{"formula": "ordered LiCl0.5I0.5(11-20)", "sg": "R-3m", "case": "4.0 Å thin film", "xc": "RPBE", "E_vac − E_VBM [eV]": 6.18}
{"formula": "LiNbO3-type magnesium metasilicate(11-20)", "case": "4.9 Å thin film", "xc": "DFT (PBE)", "E_vac − E_VBM [eV]": 6.29}
{"formula": "NaZnP(100)", "sg": "P4/nmm", "case": "10.0 Å thin film", "xc": "PBE+D3", "E_vac − E_VBM [eV]": 3.60}
{"formula": "BiSbTe3", "sg": "P2/m", "case": "sheet, 2 layers", "xc": "r²SCAN+D4", "E_vac − E_VBM [eV]": 5.05}
{"formula": "monoclinic KO3Cl(010)", "sg": "P21/m", "case": "8.4 Å thin film", "xc": "DFT-LDA", "E_vac − E_VBM [eV]": 6.87}
{"formula": "anatase-type SnO2", "sg": "I41/amd", "case": "(110) surface, 7.1 Å film", "xc": "r2SCAN meta-GGA", "E_vac − E_VBM [eV]": 7.06, "measured": "SnO2 (P42/mnm): ionisation energy 8.6 eV"}
{"formula": "beta-indium monoselenide", "case": "ultrathin sheet, 2 ML", "xc": "r2SCAN meta-GGA", "E_vac − E_VBM [eV]": 5.95}
{"formula": "AlGa3TeSeS2", "case": "ultrathin sheet", "xc": "HSE06@PBE", "remark": "doubtful", "E_vac − E_VBM [eV]": 5.61}